First-principles data

Within PBE, TaNbAsP in Imm2 is found to have a lattice constant a of 3.390 Å, a cell length b of 3.416 Å, a lattice parameter c of 11.61 Å, a mass density of 9.380 g/cm^3, an average distance from each atom to its closest neighbor of 2.564 Å and a minimum interatomic distance of 2.535 Å.

Within PBEsol, CoPd in R-3m is found to have a lattice constant a of 2.647 Å, a lattice parameter c of 12.68 Å, a mass density of 10.71 g/cm^3, an average distance from each atom to its closest neighbor of 2.608 Å and a minimum interatomic distance of 2.608 Å.

CuBiSeO in P4/nmm was studied in r2SCAN, where its lattice constant a equals 3.922 Å and its lattice parameter c equals 9.028 Å. As measured, it has a = 3.926, c = 8.925 Å (tetragonal layered, XRD refinement).

A scandium-on-titanium substitution in ordered Hf₀.₅Ti₀.₅O₂ in Pmc2₁ (1 in every 4 substituted) was studied in PBEsol, where its lattice constant a equals 3.913 Å, its cell length b equals 9.207 Å, its lattice parameter c equals 6.318 Å, its average nearest-neighbor distance at the 5-coordinate dopant site equals 2.036 Å and its relative change in volume per atom equals 3.730 %.

Within PBEsol, PbBeAs₂ in R3m is found to have a lattice constant a of 4.000 Å, a lattice parameter c of 20.02 Å, a mass density of 6.570 g/cm^3, an average distance from each atom to its closest neighbor of 2.395 Å and a ⟨dNN⟩ for As of 2.306 Å.

Within PBEsol, MnFe2Co in P4mm is found to have a lattice constant a of 2.784 Å, a lattice parameter c of 5.609 Å, a mass density of 8.616 g/cm^3, an average distance from each atom to its closest neighbor of 2.407 Å and a minimum interatomic distance of 2.400 Å.

A nitrogen-on-oxygen substitution (next to 1 Al, 1 La and 2 Y) in AlY₂LaO₆ in R3 (x_N = 16.7%) was studied in r2SCAN, where its lattice constant a equals 5.599 Å, its lattice parameter c equals 14.97 Å, its average nearest-neighbor distance at the 4-coordinate dopant site equals 2.258 Å and its relative change in volume per atom equals 1.694 %.

ordered Sc₀.₅In₀.₅N in P3m1 was studied in PBEsol, where its lattice constant a equals 3.531 Å, its lattice parameter c equals 5.444 Å, its mass density equals 5.303 g/cm^3, its average distance from each atom to its closest neighbor equals 2.107 Å and its minimum interatomic distance equals 2.091 Å.